Simulation summary

[r2SCAN+rVV10] α-cristobalite SiO2(101) with 4.9 single silanols per nm², reaction B-O-H* + InMe3 → B-O-InMe2* + CH4 (next cycle's ligand exchange; following O-H* + BCl3 → O-BCl2* + HCl and then O-BCl2* + H2O → O-BCl(OH)* + HCl and then O-BCl(OH)* + H2O → O-B(OH)2* + HCl; the grafted B is bonded to one O of the surface), 1.63 nm² cell (remark: charges from the smooth valence density): Bader charge of the reacting O atom at the transition state = -1.46 e, Bader charge of the reacting H atom at the transition state = 0.48 e, Bader charge of the reacting In atom at the transition state = 1.35 e, Bader charge of the reacting C atom at the transition state = -0.37 e
[r2SCAN+rVV10] fluorinated rutile SnO2(110) with 4.7 terminal and 4.7 bridging F per nm², etch step *SnF2 + HCl(g) → *SnF2-Cl + H (on 1 O) (HCl splitting its H-Cl bond), initial-state d(Sn–O) = 2.02, 2.02, 2.03, 2.03 Å, d(Sn–F) = 2.08, 2.08 Å, 1.29 nm² surface cell (remark: sensitive to the slab's thickness; charges from the smooth valence density): Bader charge of the reacting O atom at the transition state = -1.27 e, Bader charge of the reacting Sn atom at the transition state = 2.55 e, Bader charge of the reacting Cl atom at the transition state = -0.44 e, Bader charge of the reacting H atom at the transition state = 0.57 e